Computed values

PtS2 (space group P63mc)
functional: PBE+D3(BJ)
calculated band-gap energy: 0.7 eV
observed: PtS2 (P-3m1): band gap 0.95 eV (layer-type structure)

AuAl (space group Cmmm)
functional: rSCAN
calculated band-gap energy: 0.0 eV
observed: AuAl (monoclinic B31, P21/m): band gap 0 eV (metallic, no gap)

ReWTe3S, ultrathin sheet
functional: WC
calculated band-gap energy: 0.0 eV

LiBiO3 (space group R-3)
functional: PBE0@PBE
calculated band-gap energy: 3.3 eV
observed: LiBiO3 (Pccn): optical gap 1.63 eV (diffuse reflectance)

tin disulfide (SnS2), ultrathin sheet, +3% in-plane biaxial strain
functional: PBE+D3(BJ)
calculated band-gap energy: 1.6 eV

rock salt lithium chloride, (110)-plane biaxial strain: +2%, cell clamped out of plane
functional: DFT (r2SCAN)
calculated band-gap energy: 7.0 eV
observed: unstrained LiCl (rock-salt, Fm-3m): band gap 9.5 eV (approximate)

antifluorite lithium telluride
functional: GW (G₀W₀@PBE)
calculated band-gap energy: 3.7 eV

Mg3CdF8 (space group Pmmm), on the lattice of Mg3ZnF8
functional: HSE06@PBE
calculated band-gap energy: 7.2 eV

Ge11Si (space group P3m1)
functional: hybrid DFT (HSE06)
remark: doubtful: the step to a band edge, which was taken from another method's bands, may not hold here
calculated band-gap energy: 0.2 eV

InGaAl2Sb4 (space group Pm)
functional: HSE06@PBE
calculated band-gap energy: 0.6 eV

NbMo (space group Cmmm), shear strain of +1.8% between the [010] and [001] directions
functional: DFT-PBEsol
calculated band-gap energy: 0.0 eV

4H-zinc selenide (space group P63mc), (0001)-plane biaxial strain: +3.6%, cell clamped out of plane
functional: PBE0@PBE
calculated band-gap energy: 2.7 eV
observed: unstrained ZnSe (F-43m): band gap 2.6 eV (0 K)